* Si3Ge (P-4m2) with Tl on 4.17% of the Si sites (1.5×10²¹ cm⁻³), ordered alloy, periodic array of neutral dopants, site beside 2 Si and 2 Ge, at the undoped r2SCAN lattice, site symmetry mm2, no spin-orbit coupling: LAK on r2SCAN geometries (remark: not checked against measurements; another form is close in energy, and other methods may prefer it; the band is ill-defined at some k-points; the mass is rough, as the band is strongly mixed) Fermi velocity relative to that of the undoped band, corrected for supercell zone folding 0.96
* InSb (F-43m) with Bi on 3.12% of the Sb sites (4.5×10²⁰ cm⁻³), periodic array of neutral dopants, at the undoped r2SCAN+rVV10 lattice, no spin-orbit coupling: TASK on r2SCAN geometries (remark: not checked against measurements) conduction electron group velocity as a fraction of the undoped band's at the filling level for one electron per dopant atom, corrected for folding by the dopant superlattice 1.01, spectral weight of the unfolded conduction band at the level corresponding to one electron per dopant 99 %, fraction of conduction-band weight on bismuth at the level one electron per dopant would fill to 1.7 %, projection of the pristine host conduction band onto the atom the dopant replaces, at the Fermi energy assuming one electron per dopant 1.6 %
* ZnO:Y (P6₃mc) with [Y] = 5.9×10²⁰ cm⁻³ (1.39% of Zn sites), periodic dopants in charge state q = 0, undoped lattice parameters from r2SCAN, w/o SOC: LAK on r2SCAN geometries (remark: not checked against measurements) Fermi velocity relative to that of the undoped band, corrected for supercell zone folding 0.99, spectral weight of the unfolded band at the Fermi surface 98 %, projection of the band onto Y atoms at the Fermi surface 0.8 %, host band weight on the substitution site before doping (at the Fermi surface) 0.7 %
* ZnO (hexagonal, P63mc) with 6.25% Pb occupancy on the Zn site (2.6×10²¹ cm⁻³), periodic dopants in charge state q = 0, undoped lattice parameters from r2SCAN, w/o SOC: LAK on r2SCAN geometries (remark: not checked against measurements) conduction electron group velocity as a fraction of the undoped band's at the filling level for one electron per dopant atom, corrected for folding by the dopant superlattice 0.88, spectral weight of the unfolded conduction band at the level corresponding to one electron per dopant 62 %, fraction of conduction-band weight on lead at the level one electron per dopant would fill to 9.5 %, projection of the pristine host conduction band onto the atom the dopant replaces, at the Fermi energy assuming one electron per dopant 2.7 %
* Ca-doped GaSb (F-43m, 5.5×10²⁰ cm⁻³, 3.12% of Ga sites substituted), neutral dopants repeated periodically, r2SCAN-rVV10 lattice constants of the undoped host, site symmetry 3m, SOC neglected: r2SCAN (remark: not checked against measurements; another form is close in energy, and other methods may prefer it) Fermi velocity relative to that of the undoped band, corrected for supercell zone folding 0.91, spectral weight of the unfolded band at the Fermi surface 78 %, projection of the band onto Ca atoms at the Fermi surface 1.0 %, host band weight on the substitution site before doping (at the Fermi surface) 0.7 %
* Be-doped GaP (F-43m, 7.7×10²⁰ cm⁻³, 3.12% of Ga sites substituted), periodic dopants in charge state q = 0, undoped lattice parameters from r2SCAN, w/o SOC: TASK on r2SCAN geometries (remark: not checked against measurements) Fermi velocity relative to that of the undoped band, corrected for supercell zone folding 0.99, spectral weight of the unfolded band at the Fermi surface 99 %, projection of the band onto Be atoms at the Fermi surface 0.7 %, host band weight on the substitution site before doping (at the Fermi surface) 0.8 %
* Se-doped GaSb (F-43m, 5.5×10²⁰ cm⁻³, 3.12% of Sb sites substituted), periodic doping, neutral charge state, lattice vectors held at pristine r2SCAN+rVV10 values, SOC off: TASK on r2SCAN geometries (remark: not checked against measurements; the mass is rough, as the band is strongly mixed) Fermi velocity relative to that of the undoped band, corrected for supercell zone folding 0.89
* rutile-phase GeO₂ (space group P42/mnm) with 4.17% of the Ge atoms replaced by Si (1.5×10²¹ cm⁻³), periodic dopants in charge state q = 0, undoped lattice parameters from r2SCAN, w/o SOC: HSE06 on r2SCAN geometries (remark: not checked against measurements) conduction electron group velocity as a fraction of the undoped band's at the filling level for one electron per dopant atom, corrected for folding by the dopant superlattice 0.99, spectral weight of the unfolded conduction band at the level corresponding to one electron per dopant 99 %, fraction of conduction-band weight on silicon at the level one electron per dopant would fill to 0.7 %, projection of the pristine host conduction band onto the atom the dopant replaces, at the Fermi energy assuming one electron per dopant 2.4 %
* Te-doped GaP (F-43m, 3.9×10²⁰ cm⁻³, 1.56% of P sites substituted), periodic dopants in charge state q = 0, undoped lattice parameters from r2SCAN, w/o SOC: LAK on r2SCAN geometries (remark: not checked against measurements) Fermi velocity relative to that of the undoped band, corrected for supercell zone folding 1, spectral weight of the unfolded band at the Fermi surface 94 %, projection of the band onto Te atoms at the Fermi surface 1.8 %, host band weight on the substitution site before doping (at the Fermi surface) 0.6 %
* Hg-doped InAs (F-43m, 5.6×10²⁰ cm⁻³, 3.12% of In sites substituted), periodic doping, neutral charge state, lattice vectors held at pristine r2SCAN+rVV10 values, SOC off: TASK on r2SCAN geometries (remark: not checked against measurements) Fermi velocity relative to that of the undoped band, corrected for supercell zone folding 1, spectral weight of the unfolded band at the Fermi surface 87 %, projection of the band onto Hg atoms at the Fermi surface 4.6 %, host band weight on the substitution site before doping (at the Fermi surface) 0.8 %
* ZnSe (F-43m) with Na on 1.56% of the Zn sites (3.4×10²⁰ cm⁻³), periodic array of neutral dopants, at the undoped r2SCAN lattice, no spin-orbit coupling: TASK on r2SCAN geometries (remark: not checked against measurements) Fermi velocity relative to that of the undoped band, corrected for supercell zone folding 0.85, spectral weight of the unfolded band at the Fermi surface 83 %, projection of the band onto Na atoms at the Fermi surface 0.1 %, host band weight on the substitution site before doping (at the Fermi surface) 0.4 %
* rutile-phase GeO₂ (space group P42/mnm) with 4.17% of the Ge atoms replaced by Ce (1.5×10²¹ cm⁻³), periodic charge-neutral dopants, lattice of the undoped crystal from r2SCAN, site point group mmm, no spin-orbit coupling: r2SCAN (remark: not checked against measurements; another form is close in energy, and other methods may prefer it) conduction electron group velocity as a fraction of the undoped band's at the filling level for one electron per dopant atom, corrected for folding by the dopant superlattice 0.86, spectral weight of the unfolded conduction band at the level corresponding to one electron per dopant 75 %, fraction of conduction-band weight on cerium at the level one electron per dopant would fill to 7.4 %, projection of the pristine host conduction band onto the atom the dopant replaces, at the Fermi energy assuming one electron per dopant 2.3 %